Calculated properties

According to r2SCAN+rVV10 with HSE06 band edges, the tin vacancy (V_Sn) in Ag2CdSnSe3S (space group Cm, no. 8) has a transition level ε(2+/+) measured from the VBM of 0.27 eV, a transition level ε(2+/+) measured down from the CBM of 0.55 eV, a transition level ε(+/0) measured from the VBM of 0.66 eV and a transition level ε(+/0) measured down from the CBM of 0.16 eV.